formula, case, theory, remark, result
CF2 on bare beta-Mo2N(001), "molecular adsorption, coverage 0.69 nm⁻²", r2SCAN+rVV10, "the surface is metastable, as it has a lower form; at best metastable, as a reacted form is lower in r2SCAN+rVV10; a bond of the surface opens", "E_def(surface) 0.44 eV; molecular deformation energy on adsorption 0.62 eV; interaction energy (E_int) of the distorted fragments, adsorbate and surface -3.87 eV; dispersion component of the adsorption energy from the nonlocal correlation functional -0.22 eV; ΔZPE_ads 0.03 eV; highest harmonic wavenumber of the adsorbate 1032 cm-1"
Al(NMe2)3 adsorbed on bare C54-TiSi2(001), "molecular adsorption, coverage 0.64 nm⁻²", r2SCAN+rVV10, "the thin slab distorts; the surface is metastable, as it has a lower form", "E_def(surface) 0.64 eV; molecular deformation energy on adsorption 2.02 eV; interaction energy (E_int) of the distorted fragments, adsorbate and surface -5.75 eV; dispersion component of the adsorption energy from the nonlocal correlation functional -0.82 eV"
"SiHMe3 adsorbed on bare Ge(100), with buckled dimers (p(2×2))", "molecular adsorption, coverage 0.78 nm⁻²", r2SCAN+rVV10, -, "E_def(surface) 0.05 eV; molecular deformation energy on adsorption 0.12 eV; interaction energy (E_int) of the distorted fragments, adsorbate and surface -0.93 eV; dispersion component of the adsorption energy from the nonlocal correlation functional -0.31 eV"
"CF3COOH precursor or reactant on a dried a-SiO2 film surface with strained, exposed Si and 1.4 free OH/nm²", "molecular adsorption, coverage 0.69 nm⁻²", r2SCAN+rVV10, "one small patch, and a learned potential made the glass; the surface is metastable, as it has a lower form; at best metastable, as a reacted form is lower in r2SCAN+rVV10", "E_def(surface) 1.04 eV; molecular deformation energy on adsorption 0.44 eV; interaction energy (E_int) of the distorted fragments, adsorbate and surface -2.52 eV; dispersion component of the adsorption energy from the nonlocal correlation functional -0.24 eV"